{"compound": "hydroxylated rutile SnO2 (110) surface with terminal and bridging OH densities of 4.7 and 4.7 nm⁻² respectively", "system": "reaction O-H* + O-SnMe(NMe2)2* → (O)2SnMe(NMe2)* + HNMe2 (later ligand exchange; following O-H* + SnMe(NMe2)3 → O-SnMe(NMe2)2* + HNMe2; the grafted Sn is bonded to one O and one OH of the surface), surface supercell of 1.29 nm²", "method": "rev-vdW-DF2//r2SCAN+rVV10", "remark": "r2SCAN+rVV10 missed its lab check on barriers; sensitive to the slab's thickness", "barrier height [eV]": 0.32}
{"compound": "Si0.5Ge0.5(100)-(2×1):Cl (one Cl per dimer atom)", "system": "etch step (*Ge)(*Si)GeCl2 → the surface without it + GeCl2(g) (GeCl2 leaving; once the site has reacted with 1 HCl), at the Ge that starts bonded to Cl at 2.17, Cl at 2.18, Si at 2.41 and Ge at 2.45 Å, whose 2.41 Å bond breaks, whose 2.45 Å bond breaks, 1.22 nm² cell", "method": "rev-vdW-DF2//r2SCAN+rVV10", "remark": "r2SCAN+rVV10 missed its lab check on barriers; includes the strain of a crowded layer; one random arrangement of the alloy", "ΔE‡ [eV]": 1.09, "reverse barrier from an intermediate [eV]": 0.71, "maximum energy increase from any state to any later state along the reaction path, counting desorption [eV]": 1.31}
{"compound": "H-covered Si(110)", "system": "reaction H* + H* → H2(g) (recombinative desorption) at two top atoms that face each other across a trough (Si-H and Si-H), 1.25 nm² cell", "method": "RPBE//r2SCAN+rVV10", "remark": "r2SCAN+rVV10 missed its lab check on barriers", "barrier height [eV]": 2.29, "reverse barrier from the adsorbed products [eV]": 0.23}
{"compound": "amorphous WO3", "system": "reaction W-O + NH3 → W-NH2 + H-O of one molecule with one W-O bond, at one 1.94 Å bond picked for a low transition state, with the attacked W bonded to 5 O, and the leaving O to 2 W at an angle of 105° to the bond", "method": "r2SCAN+rVV10", "remark": "barely checked against measurements; a learned potential made the glass; other bonds change too; its cells are open ones, with large voids; probably about 0.2 eV too low, to judge by coupled cluster on molecules; the search is unsure in glasses with a metal", "Ea (from the molecule's lowest state next to the bond) [eV]": 1.15}
{"compound": "MgCl2 surface with (10-14) orientation", "system": "ligand transfer Cl* + Htfac → tfac* + HCl (tfac = trifluoroacetylacetonate), which hands tfac to a top Mg atom (originally bonded to 5 Cl), cell area 1.56 nm²", "method": "HSE06-D3(BJ)//r2SCAN+rVV10", "remark": "r2SCAN+rVV10 missed its lab check on barriers; a higher saddle may lie on the way; a lower path may exist; the saddle may be that of another motion", "activation barrier relative to the adsorbed state [eV]": 1.32, "ETS − E_separated reactants [eV]": 0.34, "reverse barrier from the adsorbed products [eV]": 0.13}
{"compound": "SnF4(001)", "system": "ligand transfer F* + AlCl(CH3)2 → Cl* + AlF(CH3)2, which hands Cl to a top Sn atom (originally bonded to 6 F), 1.65 nm² cell", "method": "r2SCAN+rVV10", "remark": "this method missed its lab check on barriers; a higher saddle may lie on the way", "activation barrier relative to the adsorbed state [eV]": 0.28, "ETS − E_separated reactants [eV]": -1.22, "reverse barrier from the adsorbed products [eV]": 0.55, "highest overall barrier between any state and a later state, with the desorption step counted [eV]": 1.25}
{"compound": "TeO2 in non-crystalline form", "system": "reaction Te-O + H2O → Te-OH + H-O of one molecule with one Te-O bond, for the bond with the lowest-energy transition state found", "method": "rev-vdW-DF2 on r2SCAN+rVV10 geometries", "remark": "barely checked against measurements; a learned potential made the glass; probably about 0.2 eV too low, to judge by coupled cluster on molecules; the molecule may have easier ways to react; a higher saddle may lie on the way; includes the molecule's move from another atom, where it may react more easily", "Ea (from the molecule's lowest state next to the bond) [eV]": 0.46}
{"compound": "α-cristobalite SiO2(101) with 4.9 single silanols per nm²", "system": "reaction Mg-O-H* + Zr(NMe2)4 → Mg-O-Zr(NMe2)3* + HNMe2 (next cycle's ligand exchange; following O-H* + MgCp2 → O-Mg(C5H5)* + CpH and then O-Mg(C5H5)* + H2O → O-Mg(OH)* + CpH; the grafted Mg is bonded to two O and one OH of the surface), 1.63 nm² cell", "method": "HSE06-D3(BJ)//r2SCAN+rVV10", "remark": "r2SCAN+rVV10 missed its lab check on barriers; a barrierless path may exist; a lower path may exist; the starting surface has a lower form", "energy barrier relative to the adsorbed reactants [eV]": 0.36, "barrier height measured from the separated reactants [eV]": -1.64, "reverse barrier from the adsorbed products [eV]": 1.18, "overall barrier height including desorption, max(Ej − Ei) over all states i and later states j [eV]": 1.22}
{"compound": "hydroxylated monoclinic ZrO2(-111) surface bearing 4.5 bridging OH per nm²", "system": "reaction O-H* + AlMe2(OiPr) → O-AlMe(OiPr)* + CH4 (first ligand exchange), simulation cell of area 1.33 nm²", "method": "r2SCAN+rVV10", "remark": "this method missed its lab check on barriers", "energy barrier relative to the adsorbed reactants [eV]": 0.65, "barrier height measured from the separated reactants [eV]": -2.56, "reverse barrier from the adsorbed products [eV]": 1.64}
{"compound": "α-Al2O3(0001) slab with a fluorinated surface holding 10.2 F per nm²", "system": "ligand transfer F* + AlCl(CH3)2 → CH3* + AlFCl(CH3), which hands CH3 to a top Al atom (originally bonded to 2 O and 2 F; already with 1 CH3 in place of as many F), cell area 1.37 nm²", "method": "RPBE//r2SCAN+rVV10", "remark": "r2SCAN+rVV10 missed its lab check on barriers; a higher saddle may lie on the way; a lower path may exist; the saddle may be that of another motion; the starting surface has a lower form", "activation barrier relative to the adsorbed state [eV]": 2.12, "ETS − E_separated reactants [eV]": 1.47, "reverse barrier from the adsorbed products [eV]": 0.44}
{"compound": "InGaZnO4 in non-crystalline form", "system": "reaction Zn-O + H2S → Zn-SH + H-O of one molecule with one Zn-O bond, at one 1.97 Å bond picked for a low transition state and for a low product, with the attacked Zn bonded to 4 O, and the leaving O to 2 Zn and 2 In at angles of 84°, 113° and 166° to the bond", "method": "r2SCAN on r2SCAN+rVV10 geometries", "remark": "barely checked against measurements; a learned potential made the glass; other bonds change too; probably about 0.2 eV too low, to judge by coupled cluster on molecules; the search is unsure in glasses with a metal; includes the molecule's move from another atom, where it may react more easily; the attacked bond doesn't fully break", "Ea (from the molecule's lowest state next to the bond) [eV]": 0.18}
{"compound": "GaF3(01-12) at its fivefold site", "system": "ligand transfer F* + SiHCl(CH3)2 → H* + SiFCl(CH3)2, which hands H to a top Ga atom (originally bonded to 5 F), 2.01 nm² cell", "method": "HSE06-D3(BJ)//r2SCAN+rVV10", "remark": "r2SCAN+rVV10 missed its lab check on barriers; a lower path may exist", "activation barrier relative to the adsorbed state [eV]": 1.02, "ETS − E_separated reactants [eV]": -0.07, "reverse barrier from the adsorbed products [eV]": 0.68}
{"compound": "hydrogen-passivated (2×1) reconstruction of the germanium (001) surface, outside the reaction site", "system": "reaction SbCl3(g) → SbCl2* + Cl* (dissociative adsorption) at the two atoms of one dimer (bare Ge and bare Ge), surface supercell of 2.56 nm²", "method": "r2SCAN+rVV10", "remark": "this method missed its lab check on barriers; no saddle was found; the barrier from the intact adsorbed state is unknown", "activation energy from the start of the reaction path [eV]": 0.00}
{"compound": "bare bixbyite Y2O3(111)", "system": "ligand transfer O* + BF3 → O-BF2* + F*, which hands F to a top Y atom (originally bonded to 5 O), 1.94 nm² cell", "method": "RPBE//r2SCAN+rVV10", "remark": "not checked against measurements; the ligand ends on another atom", "activation barrier relative to the adsorbed state [eV]": 0.39, "ETS − E_separated reactants [eV]": -1.60, "reverse activation barrier, Ea,rev [eV]": 0.58}
{"compound": "amorphous Si2N2O surface with 1.7 NH2/nm², 3.4 OH/nm² and 3.4 NH/nm²", "system": "etch step (*NH)(*O)SiF2 + HF(g) → (*NH)SiF3 + *OH (HF breaking the Si-O back bond, with a neighbouring group of the surface as the proton's relay; once the site has reacted with 1 HF), Si with initial-state bonds to F at 1.58 and 1.60 Å, to O at 1.62 Å and to N at 1.68 Å, 1.62 Å bond cleaving, in a 1.18 nm² cell", "method": "r2SCAN+rVV10", "remark": "this method missed its lab check on barriers; a higher saddle may lie on the way; its edge-sharing tetrahedra may be unusually reactive; one patch of a glass that a learned potential made; one site of one small amorphous model; the surface is metastable, as it has a lower form", "activation barrier relative to the adsorbed reactants [eV]": 1.07, "energy of the transition state with respect to the infinitely separated reactants [eV]": 0.04, "reverse barrier from an intermediate [eV]": 0.85}
{"compound": "4H-polytype SiC, (000-1) surface with bilayer steps, remaining dangling bonds terminated by H", "system": "reaction H(g) + CH3* → CH4(g) (abstraction by a radical) at a surface Si atom at a step's edge, neighbouring Si capped by H, 2.62 nm² simulation cell", "method": "ωB97M-V//r2SCAN+rVV10 with a CCSD(T) cluster correction", "remark": "r2SCAN+rVV10 missed its lab check on barriers", "activation barrier relative to the adsorbed state [eV]": 1.05, "ETS − E(separated reactants) [eV]": 1.05, "reverse barrier from the adsorbed products [eV]": 2.19, "energetic span δE, max(Ej − Ei) with state j after state i, desorption included [eV]": 1.05}
{"compound": "zinc blende ZnS(110), unpassivated", "system": "etch step Br2(g) → Br (on 1 S) + Br (on 2 Zn) (Br2 breaking its Br-Br bond), cell area 1.22 nm²", "method": "ωB97M-V//r2SCAN+rVV10", "remark": "not checked against measurements; a lower path may exist", "activation barrier relative to the adsorbed state [eV]": 0.01, "ETS − E_separated reactants [eV]": -0.43, "reverse activation barrier, Ea,rev [eV]": 0.04}
{"compound": "hydrogen-passivated (2×1) reconstruction of the germanium (001) surface, outside the reaction site", "system": "reaction Ge2H6(g) → GeH3* + GeH3* (dissociative adsorption; GeH3 goes to the Ge atom and GeH3 to the Ga atom) at the two atoms of one dimer (bare Ge and bare Ga), surface supercell of 2.56 nm²", "method": "r2SCAN+rVV10", "remark": "this method missed its lab check on barriers", "activation barrier relative to the adsorbed state [eV]": 0.78, "ETS − E(separated reactants) [eV]": 0.22, "barrier for the reverse reaction [eV]": 1.42, "max(Ej − Ei) over all states i and later states j of the reaction path [eV]": 0.78}
{"compound": "pristine InAs(110) surface", "system": "reaction Ti(NMe2)4 → Ti(NMe2)3* + NMe2* (dissociative adsorption), surface supercell of 1.57 nm²", "method": "r2SCAN+rVV10", "remark": "this method missed its lab check on barriers; a higher saddle may lie on the way; the saddle covers only a later part of the step", "activation barrier relative to the adsorbed state [eV]": 0.51, "ETS − E(separated reactants) [eV]": -0.82, "max(Ej − Ei) over all states i and later states j of the reaction path [eV]": 0.51}
{"compound": "amorphous Ta2O5 with 4.7 OH per nm²", "system": "reaction O-Ti(NMe2)3* + H2O → O-Ti(NMe2)2(OH)* + HNMe2 (co-reactant's ligand exchange; following O-H* + Ti(NMe2)4 → O-Ti(NMe2)3* + HNMe2; the grafted Ti is bonded to two O and one OH of the surface), 1.27 nm² cell", "method": "RPBE//r2SCAN+rVV10", "remark": "r2SCAN+rVV10 missed its lab check on barriers; a barrierless path may exist; a higher saddle may lie on the way; a lower path may exist; one patch of a glass that a learned potential made; other bonds change too", "activation barrier relative to the adsorbed state [eV]": -0.64, "ETS − E(separated reactants) [eV]": -1.07, "reverse barrier from the adsorbed products [eV]": 0.27}
{"compound": "GeSe2 in non-crystalline form", "system": "reaction Ge-Se + HCl → Ge-Cl + H-Se of one molecule with one Ge-Se bond, for the bond with the lowest-energy transition state found", "method": "PBE0-D3(BJ) on r2SCAN+rVV10 geometries", "remark": "barely checked against measurements; a learned potential made the glass; probably about 0.2 eV too low, to judge by coupled cluster on molecules", "Ea (from the molecule's lowest state next to the bond) [eV]": 0.61}
{"compound": "wurtzite-phase ZnO(10-10) after fluorination, at 11.9 F per nm²", "system": "etch step *ZnF + HF(g) → *ZnF-F + H (on 1 O), where F is shared with Zn and Zn (HF splitting its H-F bond), Zn site with starting neighbours O 1.88 Å, O 1.93 Å, O 1.99 Å, F 2.05 Å, cell area 1.34 nm²", "method": "rev-vdW-DF2//r2SCAN+rVV10", "remark": "not checked against measurements; a higher saddle may lie on the way; the saddle covers only a later part of the step; the surface is metastable, as it has a lower form", "activation energy relative to the start of the reaction path [eV]": 0.11, "energy of the transition state with respect to the infinitely separated reactants [eV]": -0.64, "overall forward barrier (maximum energy rise between any two states in reaction order) [eV]": 0.11}
{"compound": "β-Si3N4(0001) surface with 6.0 NH2/nm² and 6.0 NH/nm²", "system": "reaction N-SiH3* + N2H4 → N-SiH2(NHNH2)* + H2 (co-reactant's ligand exchange; following N-H* + SiH3(NiPr2) → N-SiH3* + HNiPr2; the grafted Si is bonded to one NH of the surface), simulation cell of area 1.50 nm²", "method": "HSE06-D3(BJ)//r2SCAN+rVV10 with a ωB97M-V cluster correction", "remark": "r2SCAN+rVV10 missed its lab check on barriers; a higher saddle may lie on the way; the saddle covers only a later part of the step", "energy barrier relative to the adsorbed reactants [eV]": 1.54, "barrier height measured from the separated reactants [eV]": 1.12}
{"compound": "β-ZrF4(-111) slab", "system": "ligand transfer F* + Zn(CH3)2 → CH3* + ZnF(CH3), which hands CH3 to a top Zr atom (originally bonded to 6 F), cell area 1.80 nm²", "method": "rev-vdW-DF2//r2SCAN+rVV10", "remark": "r2SCAN+rVV10 missed its lab check on barriers", "activation barrier relative to the adsorbed state [eV]": 0.84, "ETS − E_separated reactants [eV]": 0.46, "reverse barrier from the adsorbed products [eV]": 0.06, "highest overall barrier between any state and a later state, with the desorption step counted [eV]": 1.71}